First-principles data

DFT-PBEsol predicts that In₂GaAlO₆ (space group P-6m2) has a min. optical phonon freq. at Γ (imag. as negative) of 87.40 cm-1, an average high-frequency dielectric constant of 4.232, a long-wavelength index of refraction (isotropic average) of 2.057 and an optical anisotropy Δn (n_e − n_o) of -0.022. MACE-MPA-0 (machine-learned potential) gives Li2TaSbO6 (space group P4/m) a min. optical phonon freq. at Γ (imag. as negative) of -203.0 cm-1. DFT-PBEsol predicts that ordered Hf₀.₂Zr₀.₈O₂ (space group R-3m) has a min. optical phonon freq. at Γ (imag. as negative) of 78.48 cm-1. CHGNet 0.3.0 (machine-learned potential) gives FeNbO2Se2 (space group Cmmm) (remark: not the ground state) a min. optical phonon freq. at Γ (imag. as negative) of -156.0 cm-1. DFT-PBEsol gives half-Heusler TiNiGe a min. optical phonon freq. at Γ (imag. as negative) of 245.9 cm-1, an average high-frequency dielectric constant of 21.69, a long-wavelength index of refraction (isotropic average) of 4.657 and an optical anisotropy Δn (n_e − n_o) of 0.000. PET-OMat-S (machine-learned potential) gives D019 Ti₃Ga (space group P6₃/mmc) (+1.5% biaxial strain in the (0001) plane) a min. optical phonon freq. at Γ (imag. as negative) of 127.8 cm-1. MACE-MPA-0 (machine-learned potential) predicts that Cu₂MgSiSe₄ (space group P-3m1) has a min. optical phonon freq. at Γ (imag. as negative) of 15.60 cm-1. DFT-PBEsol predicts that Cr₃Ge₂ (space group P-6m2) has a min. optical phonon freq. at Γ (imag. as negative) of 106.3 cm-1.